DFT results

Formula  Symmetry  Case  Theory  Remark  E_surf [J/m2]  expt.
BaAu2PbO4 (010) surface  C2/m, No. 12  7.6 Å thick film  PW91  doubtful: it includes the strain energy of another functional's geometry  0.43  -
ordered Ge0.5Si0.5O2 (010) surface  Pc, No. 7  10.2 Å thick film  PBE+D3  -  1.54  -
CoNiAs2 (11-20) surface  P-3m1, No. 164  3.6 Å thick film  optB86b-vdW  doubtful: it includes the strain energy of another functional's geometry  0.87  -
rock salt titanium nitride (001) surface  Fm-3m, No. 225  4.2 Å thick film  GGA-PBE  -  1.33  -
sodium iron arsenide (100) surface  P4/nmm, No. 129  3.9 Å thick film  DFT-LDA  doubtful  1.26  -
GaAlS3 (100) surface  C2/m, No. 12  22.7 Å thick film  PBEsol+D3  doubtful: it includes the strain energy of another functional's geometry  0.42  -
rock salt calcium selenide (001) surface  Fm-3m, No. 225  14.7 Å thick film  GGA-PBEsol  -  0.43  -
PbAs2O6  P-31m  (11-20) surface, 7.5 Å film  SevenNet-l3i5 (machine-learned potential)  -  0.63  -
face-centered cubic silver (001) surface  -  6.1 Å thick film  WC  doubtful: it includes the strain energy of another functional's geometry  1.12  Ag (Fm-3m): mean surface energy 1.14 J/m²
MoPAs (110) surface  Cmc21, No. 36  12.4 Å thick film  DFT-LDA  doubtful: it includes the strain energy of another functional's geometry  2.10  -
B31 nickel monosilicide (010) surface  -  10.2 Å thick film  GGA-PBE  -  1.83  -
Ag3Al (100) surface  Pmmn, No. 59  6.9 Å thick film  DFT-LDA  doubtful: it includes the strain energy of another functional's geometry  1.32  -
ordered W0.5Mo0.5Ge0.5Si1.5 (010) surface  Amm2, No. 38  4.6 Å thick film  WC  doubtful: it includes the strain energy of another functional's geometry  2.21  -
lautite (CuAsS)  -  (010) surface plane, 5.7 Å thick film  r²SCAN  doubtful: it includes the strain energy of another functional's geometry  0.47  -
Cs3BrI2 (100) surface  Cmmm, No. 65  12.6 Å thick film  MACE-MPA-0 (machine-learned potential)  -  0.14  -
MgO  Fm-3m  (001) surface, 8.4 Å film  GGA-PBE  doubtful: it includes the strain energy of another functional's geometry  0.84  surface energy 1.15 J/m² ((001) face, extrapolated to 0 K)
Li2PdO2 (010) surface  Immm, No. 71  5.7 Å thick film  GGA-PBEsol  -  0.71  -
TiP-type HfAs  P63/mmc  (11-20) surface, 3.8 Å film  MACE-MPA-0 (machine-learned potential)  -  1.04  -
Ta2NbC3 (001) surface  I4/mmm, No. 139  20.0 Å thick film  GGA-PBE  doubtful: it includes the strain energy of another functional's geometry  1.34  -
ordered Cd0.5Zn0.5O (11-20) surface  P3m1, No. 156  10.1 Å thick film  SevenNet-0 (machine-learned potential)  -  0.56  -
La2SO6 (001) surface  C2/c, No. 15  8.1 Å thick film  GGA-PBE  -  0.67  -
TaW (100) surface  Cmmm, No. 65  6.5 Å thick film  GGA-PBEsol  doubtful: it includes the strain energy of another functional's geometry  4.08  -
PtTe2  P-3m1  (11-20) surface, 6.1 Å film  GGA-PBE  doubtful: it includes the strain energy of another functional's geometry  0.66  -
YSc2AlN4 (11-20) surface  R3m, No. 160  7.9 Å thick film  DFT-LDA  -  2.67  -